* Ag [Fm-3m], free-standing 1.16 nm thick (110) film, 8 atomic layers: RPBE on rescaled r²SCAN geometries density of states at the Fermi level 0.307 states/(eV atom)
* CoSi2 [Fm-3m], randomly placed B atoms on Si sites, 12.1 per 100 lattice sites, or 18% of the Si sites: LDA on PBEsol geometries (remark: many defects may have changed form on relaxing) density of states at the Fermi level 0.32 states/(eV atom)
* rhodium (Rh) [Fm-3m], free-standing 1.1 nm thick (111) film, 5 monolayers: RPBE on rescaled r²SCAN geometries (remark: functionals differ widely on its moments) density of states at the Fermi level 1.74 states/(eV atom)
* iridium monosilicide (IrSi) [Pnma], free-standing 0.95 nm diameter [100] nanowire, 28 atoms per unit cell, composition Ir14Si14: RPBE on rescaled r²SCAN geometries density of states at the Fermi level 0.598 states/(eV atom)
* TaN [P-6m2], free-standing 0.75 nm diameter [2-1-10] nanowire, 12 atoms per repeat, as Ta6N6: RPBE on rescaled r²SCAN geometries (remark: functionals differ widely on its moments) density of states at the Fermi level 0.655 states/(eV atom)
* nickel monoaluminide (NiAl) [Pm-3m], free-standing 1.21 nm thick (110) film, slab of 6 atomic layers, ordered N adlayer (8.6 atoms/nm²) on the top surface: r2SCAN (remark: the adsorbed layer is unstable against desorbing as molecules) density of states at the Fermi level (per atom of the conductor) 0.484 states/(eV atom)
* nickel monosilicide (NiSi) [Pnma], randomly placed Si vacancies, concentration 12% on the silicon sublattice, 6.2 per 100 sites overall: PBEsol (remark: many defects may have changed form on relaxing; a cell changed shape, which a film might not allow) density of states at the Fermi level 0.32 states/(eV atom)
* ruthenium aluminide (RuAl) [Pm-3m], randomly placed Al atoms on Ru sites, concentration 12% on the ruthenium sublattice, 6.1 per 100 sites overall: PBEsol density of states at the Fermi level 0.55 states/(eV atom)
* ruthenium (Ru) [P6_3/mmc], randomly placed P atoms on Ru sites, N_defects/N_sites = 12.0/100: r²SCAN on PBEsol geometries density of states at the Fermi level 0.78 states/(eV atom)
* scandium trialuminide (Al3Sc) [Pm-3m], free-standing 0.61 nm diameter [111] nanowire, 12 atoms per unit cell, composition Al9Sc3: RPBE on rescaled r²SCAN geometries (remark: functionals differ widely on its moments) density of states at the Fermi level 0.963 states/(eV atom)
* iridium (Ir) [Fm-3m], free-standing 0.39 nm thick (100) film, 2 monolayers: PBEsol on rescaled r²SCAN geometries (remark: the relaxation wasn't fully converged; functionals differ widely on its moments) density of states at the Fermi level 2.13 states/(eV atom)
* cobalt monosilicide (CoSi) [P2_13], free-standing 0.65 nm diameter [100] nanowire, 14 atoms per unit cell, composition Co7Si7: PBEsol on rescaled r²SCAN geometries (remark: partly reconstructed from the ideal cut) density of states at the Fermi level 0.824 states/(eV atom)
* cobalt aluminide (CoAl) [Pm-3m], free-standing 1.26 nm diameter [111] nanowire, 54 atoms per unit cell, composition Al27Co27: RPBE on rescaled PBEsol geometries (remark: functionals differ widely on its moments) density of states at the Fermi level 0.668 states/(eV atom)
* Al2Sc [Fd-3m], randomly placed Al atoms on Sc sites, concentration 18% on the scandium sublattice, 5.9 per 100 sites overall: PBEsol density of states at the Fermi level 0.57 states/(eV atom)
* niobium disilicide (NbSi2) [P6_222], free-standing 0.48 nm diameter [2-1-10] nanowire, 6 atoms per unit cell, composition Nb2Si4: PBEsol + non-self-consistent spin-orbit coupling on rescaled r²SCAN geometries (remark: partly reconstructed from the ideal cut) density of states at the Fermi level (broadened, with the Fermi level inside its gap) 0.130 states/(eV atom)
* a-Ta54Al36C10, melt-quench model: r²SCAN on PBEsol geometries (remark: a learned potential made the glass) density of states at the Fermi level 0.49 states/(eV atom)
* WC [P-6m2], randomly placed Cl atoms on C sites, 2.9 per 100 lattice sites, or 6% of the C sites: PBEsol density of states at the Fermi level 0.14 states/(eV atom)
* titanium disilicide (TiSi2) [Fddd], randomly placed interstitial N atoms, N_defects/N_sites = 2.9/100: PBEsol density of states at the Fermi level 0.34 states/(eV atom)
* copper (Cu) [Fm-3m], free-standing 3.93 nm thick (100) film, 22 monolayers: RPBE on rescaled r²SCAN geometries density of states at the Fermi level 0.318 states/(eV atom)
* platinum (Pt) [Fm-3m], free-standing 0.64 nm diameter [110] nanowire, 6 atoms per period: RPBE on rescaled PBEsol geometries density of states at the Fermi level 1.74 states/(eV atom)
* lithium aluminide (LiAl) [Fd-3m], antisite disorder, chemical long-range order 0.75 on a scale from 0 for random to 1 for ordered: r²SCAN on PBEsol geometries density of states at the Fermi level 0.22 states/(eV atom), energy above the perfect crystal 0.060 eV/atom
* WSi2 [I4/mmm], free-standing 2.27 nm thick (110) film, 10 atomic layers: PBEsol + non-self-consistent spin-orbit coupling on rescaled r²SCAN geometries density of states at the Fermi level 0.317 states/(eV atom)
* titanium nitride (TiN) [Fm-3m], randomly placed Ti vacancies, concentration 6% on the titanium sublattice, 2.9 per 100 sites overall: PBEsol density of states at the Fermi level 0.37 states/(eV atom)
* zirconium nitride (ZrN) [Fm-3m], randomly placed Zr vacancies, concentration 6% on the zirconium sublattice, 2.9 per 100 sites overall: LDA on PBEsol geometries density of states at the Fermi level 0.31 states/(eV atom)
* molybdenum (Mo) [Im-3m], free-standing 1.12 nm thick (110) film, slab of 5 atomic layers, ordered N adlayer (7.1 atoms/nm²) on the top surface: r2SCAN density of states at the Fermi level (per atom of the conductor) 0.589 states/(eV atom)
* rhodium aluminide (RhAl) [Pm-3m], randomly placed F atoms on Rh sites, concentration 6% on the rhodium sublattice, 2.8 per 100 sites overall: LDA on PBEsol geometries (remark: many defects may have changed form on relaxing) density of states at the Fermi level 0.20 states/(eV atom)
* Ru2Si [Pnma], randomly placed Si atoms on Ru sites, concentration 9% on the ruthenium sublattice, 6.2 per 100 sites overall: PBEsol density of states at the Fermi level 0.66 states/(eV atom)
* ditantalum nitride (Ta2N) [P-3m1], randomly placed Ta vacancies, concentration 9% on the tantalum sublattice, 6.1 per 100 sites overall: LDA on PBEsol geometries density of states at the Fermi level 0.39 states/(eV atom)
* NbAs [I41md], free-standing 1.21 nm thick (100) film, 7 atomic layers: PBEsol + non-self-consistent spin-orbit coupling on rescaled r²SCAN geometries (remark: functionals differ widely on its moments) density of states at the Fermi level 0.580 states/(eV atom)
* TiAl [P4/mmm], randomly placed Al atoms on Ti sites, 5.9 per 100 lattice sites, or 12% of the Ti sites: LDA on PBEsol geometries density of states at the Fermi level 0.72 states/(eV atom)
* ScAl [Pm-3m], randomly placed Al vacancies, concentration 12% on the aluminum sublattice, 6.1 per 100 sites overall: LDA on PBEsol geometries density of states at the Fermi level 0.61 states/(eV atom)
* W2N [I41/amd], randomly placed Al atoms on W sites, 6.2 per 100 lattice sites, or 9% of the W sites: LDA on PBEsol geometries density of states at the Fermi level 0.45 states/(eV atom)